compound, symmetry, case, theory, remark, DOS near EF (about ±0.2 eV) [states/eV per atom]
Mg4Sc3Ag, P4/mmm, "(1 1 0) surface plane, 9.8 Å film", GGA-PBEsol, -, 1.094
Pd3Cu2, P4/mmm, "(1 1 0) surface plane, 7.7 Å film", r²SCAN, doubtful, 0.993